pristine surface of amorphous Al₂O₃, surface O atom (bonded to 3 Al; 3.2 Å below the adsorbate-free surface's top heavy atom) beside reacted H2O (split into OH (on Al) and H (on O)), 0.90 nm⁻² coverage | PBEsol ΔSCF on r2SCAN+rVV10 geometries (remark: one small patch, and a learned potential made the glass; other products may be lower) | oxygen 1s ionisation energy referred to the adsorbate-free surface's vacuum level after calibration against a single measured line 537.08 eV | ΔEB(O 1s) relative to the substrate line 0.19 eV
(101) surface of α-cristobalite SiO₂ with a single-silanol density of 4.9 nm⁻², O atom (in H5HfO3Si; bonded to Si and Hf) of the adsorbed product of the step Hf-O-H* + SiH3(NiPr2) → Hf-O-SiH3* + HNiPr2 (earlier: HfCl4 binds at O-H and loses Cl as HCl, then H2O replaces the grafted group's Cl with OH, releasing HCl (three times)), 0.61 nm⁻² coverage | HSE06 ΔSCF on r2SCAN+rVV10 geometries (remark: its lab check passed, but had no case like this; the product may have lower forms) | oxygen 1s ionisation energy referred to the adsorbate-free surface's vacuum level after calibration against a single measured line 537.09 eV | ΔEB(O 1s) relative to the substrate line -0.86 eV
pristine surface of amorphous HfO₂, surface O atom (bonded to 2 Hf; 0.4 Å below the surface's top heavy atom; one of 2 alike) | r2SCAN ΔSCF on r2SCAN+rVV10 geometries (remark: its lab check passed, but had no case like this; one small patch, and a learned potential made the glass) | O 1s core ionization energy (vacuum-level reference, calibrated using one measured peak) 535.39 eV | ΔEB(O 1s) relative to the substrate line -0.21 eV | O 1s CLS in the initial-state approximation, relative to the substrate peak -0.38 eV | ΔBE_final(O 1s) vs. substrate peak 0.17 eV